First-principles data

[HSE06] β-Si3N4 (space group #176), nearest-neighbor Hf(Si)–Mg(Si) pair, charge -1, spin 1/2, about Cs symmetry, nucleus: N with 3 Si at 1.75 to 1.77 Å, 2.86 Å from the atom with the most spin, mean of 2 alike: ¹⁴N isotropic hyperfine coupling constant = 6.79 MHz, ¹⁴N anisotropic hyperfine constant b (A∥ = a + 2b) = 4.52 MHz, e²Qq/h (¹⁴N) = -1.43 MHz, electric field gradient asymmetry parameter = 0.19, site spin magnetisation (Voronoi-cell integration) = 0.078 electrons, site-projected net spin of s character (PAW sphere) = 0.003 electrons
[PBEsol on HSE06 geometries] wurtzite AlN (space group P63mc), Ca on Al's site next to Hf on Al's site, charge +1, spin 1/2, about C1 symmetry, nucleus: N with 4 Al at 1.85 to 1.90 Å, 2.76 Å from the atom with the most spin: ¹⁴N isotropic hyperfine coupling constant = 2.46 MHz, ¹⁴N anisotropic hyperfine constant b (A∥ = a + 2b) = 4.20 MHz, e²Qq/h (¹⁴N) = -0.11 MHz, site spin magnetisation (Voronoi-cell integration) = 0.079 electrons
[DD-PBE0 on HSE06 geometries] hexagonal BN, nearest-neighbor N(B)–H(i) pair, at the measured lattice, charge -2, spin 1/2, about C1 symmetry, nucleus: N with 3 B at 1.43 to 1.47 Å, 3.06 Å from the atom with the most spin: ¹⁴N isotropic hyperfine coupling constant = 5.07 MHz, ¹⁴N anisotropic hyperfine constant b (A∥ = a + 2b) = 0.84 MHz, site spin magnetisation (Voronoi-cell integration) = 0.011 electrons
[PBEsol on HSE06 geometries] wurtzite GaN (space group #186), Pd(Ga) center, charge 0, spin 3/2, about C3v symmetry, nucleus: N with 4 Ga at 1.94 to 1.95 Å, 4.92 Å from the atom with the most spin, mean of 3 alike: ¹⁴N isotropic hyperfine coupling constant = 1.08 MHz, ¹⁴N anisotropic hyperfine constant b (A∥ = a + 2b) = 0.33 MHz, e²Qq/h (¹⁴N) = 0.06 MHz, site spin magnetisation (Voronoi-cell integration) = 0.018 electrons